AcSrB12 in Fm-3m, No. 225; r2SCAN meta-GGA; formation energy per atom: -0.57 eV/atom
Tl6GdLa in P4/mmm, No. 123; r2SCAN meta-GGA; avg. Bader vol. (La): 24.1 Å³; avg. Bader vol. (Gd): 20.5 Å³; avg. Bader vol. (Tl): 29.6 Å³
KNaTl2Br8 in I-4; r2SCAN+rVV10; K 3p PDOS per atom integrated over occupied states: 6.0; K 3p-band center vs. VBM (occupied states): -11.70 eV; Tl 6s PDOS per atom integrated over occupied states: 1.1; Tl 6s-band center vs. VBM (occupied states): -5.70 eV; Tl 6p PDOS per atom integrated over occupied states: 1.4; Br 4p PDOS per atom integrated over occupied states: 5.4
SnAlAgSe4 in Imma, No. 74; r2SCAN meta-GGA; pressure coefficient of the band gap dE_g/dP: 24.7 meV/GPa; calculated bandgap volume deformation potential αV: -1.59 eV; calculated rate of change of the minimum vertical gap with the natural logarithm of volume: -1.57 eV; inverse volume compressibility: 64.3 GPa